| crystal | space group | system | theory | result |
|---|---|---|---|---|
| TiPt₂Se₆ | P3̄m1, #164 | - | HSE06+D3(BJ) | density of states within about 0.2 eV of the Fermi energy 0.141 states/eV per atom |
| Al₄PAs₃ | Pmm2, #25 | -4.5% uniaxial strain along [001], other dimensions held | rSCAN | calculated E_gap 1.42 eV |
| InGa₂As₃ | C222, #21 | - | HSE06 hybrid DFT | calculated E_gap 0.84 eV |
| CaN₂Cl₂ | C2/m, #12 | +1.6% biaxial strain in the (001) plane | DD-r²SCANH | calculated Eg^dir 10.09 eV |